DFT results

HSE06 on r2SCAN+rVV10 geometries predicts that a free-standing (001) film of 2 cation layers cut from monoclinic (P21/c) HfO2 (bare) (remark: this method missed its lab check; it may have no barrier to the lower form; only metastable; the k-mesh can miss a band edge) has an ionisation energy from the bulk band edge (face with the higher vacuum level) of 8.16 eV and an ionisation energy from the bulk band edge (face with the lower vacuum level) of 8.15 eV.